Computed values

| Formula | Symmetry | System | lab value | Theory | Remark | CBM depth below vacuum [eV] |
|---|---|---|---|---|---|---|
| ferroelectric LiTaO3 | R3c | (11-20) surface, 7.8 Å film | - | WC | - | 3.83 |
| orthorhombic Al3P2As | Imm2 | (100) slab, slab thickness = 7.8 Å | - | DFT (PBEsol) | - | 4.44 |
| tetragonal Bi2O2Se (bismuth oxyselenide) | I4/mmm | (101) slab, slab thickness = 3.7 Å | - | DFT (PBE) | - | 3.31 |
| zinc-blende SiGe | F-43m | (110) surface, 7.9 Å film, hydrogen-capped | - | DFT (PBEsol) | - | 3.39 |
| low quartz (silicon dioxide) | - | (0001) slab, slab thickness = 7.3 Å | SiO2 (amorphous): electron affinity = 0.9 eV (298 K) | DFT (PBEsol) | - | 4.92 |
| orthorhombic MgCd2Te3 | Imm2 | (010) slab, slab thickness = 20.6 Å | - | r²SCAN+rVV10 | - | 3.83 |
| monoclinic PdSeS | P21/c | (010) slab, slab thickness = 5.8 Å | - | LAK | - | 4.62 |
| o-hafnium dioxide | Pca21 | (100) slab, slab thickness = 10.5 Å | HfO2 (phase not stated): electron affinity = 2.7 eV | DFT (PBE) | - | 2.95 |
| GaAl2AsSb2 | Imm2 | (100) surface, 4.2 Å film | - | PBE+D3(BJ) | - | 3.69 |
| rock-salt lead(II) selenide | - | (001) slab, slab thickness = 9.2 Å | PbSe (Fm-3m): electron affinity = 4.2 eV | DFT (PBEsol) | - | 3.79 |
| trigonal Sc2Ge2S5 | P-3m1 | two-dimensional (2D) nanosheet, 2 ML | - | DFT (PBE) | - | 4.97 |
| orthorhombic HfWO4 | Pmn21 | (100) slab, slab thickness = 6.1 Å | - | DFT (r2SCAN) | - | 3.31 |
| thortveitite-type cupric pyrophosphate | - | (110) slab, slab thickness = 10.4 Å | - | DFT (r2SCAN) | - | 6.25 |
| Lu2S3 | R-3c | (0001) surface, 6.0 Å film | - | DFT (LDA) | - | 3.19 |
| B1 sodium iodide | - | (110) slab, slab thickness = 11.3 Å | NaI (Fm-3m): electron affinity = 1.5 eV | vdW-DF-cx | - | 2.53 |
| GeBi2S2Te2 | R3m | sheet, 2 layers | - | DFT (PBE) | doubtful | 5.21 |
| rhombohedral In4AlP3As2 | R3m | (11-20) slab, slab thickness = 4.2 Å | - | DFT (PBEsol) | - | 3.67 |
| hexagonal lanthanum(III) oxide | P-3m1 | (0001) slab, slab thickness = 18.1 Å | La2O3 (P-3m1): electron affinity = 1.9 eV | DFT (PBEsol) | - | 1.61 |
| rhombohedral Ge2STe | R3m | (11-20) slab, slab thickness = 8.0 Å | - | DFT (PBE) | - | 4.01 |
| monoclinic Zn3SSeTe | Cm | (010) slab, slab thickness = 6.1 Å | - | PBE+D3(BJ) | - | 3.63 |
| trigonal MoSSe | P3m1 | two-dimensional (2D) nanosheet, 3 ML | - | r²SCAN+D3(BJ) | doubtful | 3.87 |
| tetragonal YScInN3 | I4mm | (110) slab, slab thickness = 7.0 Å | - | DFT (PBEsol) | - | 2.87 |
| tetragonal strontium hafnate | - | (100) slab, slab thickness = 5.7 Å | - | DFT (PBEsol) | - | 1.77 |
| tetragonal Sr2ZrSnO6 | P4/mbm | (100) slab, slab thickness = 8.7 Å | - | DFT (r2SCAN) | - | 3.30 |